Simulation summary

With HSE06+D3(BJ), we obtain for the (110) surface of chalcopyrite CuGaSe2 (I-42d) (8.0 Å film) a VBM depth below vacuum of 5.87 eV. Calculations on Nb replacing Mo in hexagonal MoP₂ (P6₃/mmc) (sublattice concentration 1/8) with PET-OMat-S (machine-learned potential) yield a substitution energy of -0.27 eV. With r²SCAN+D3(BJ), we obtain for the (112̄0) facet of rhombohedral InGaZnO₄ (R3m) (6.6 Å thin film) a conduction band minimum below the vacuum level of 4.39 eV. Calculations on Sn replacing Ga (site 3 of 5) in trigonal Ga₅AlP₆ (P3m1) (with 20% tin) with HSE yield a calculated occupied-unoccupied gap of 0.086 eV and a maximum local spin moment of 0.193 Bohr magnetons. In the lab, InP (F-43m) shows a surface energy of 0.86 J/m² (single crystal, (110) face, indentation bend fracture). With GGA-PBEsol, we obtain for the (101̄0) facet of wurtzite InP (3.6 Å thin film) (remark: doubtful: it includes the strain energy of another functional's geometry) a surface energy γ of 0.54 J/m2. Calculations on rhombohedral SnP₂O₆ (R3) with r²SCAN+D3(BJ) yield a calculated occupied-unoccupied gap of 2.127 eV. With HSE, we obtain for orthorhombic ordered Cd₀.₅Zn₀.₅O (C222) a calculated band-gap energy of 1.42 eV. Calculations on monoclinic InGa₂Al₃As₅P (Cm) with MACE-MPA-0+D3(BJ) (machine-learned potential) yield a formation energy of -0.36 eV per atom.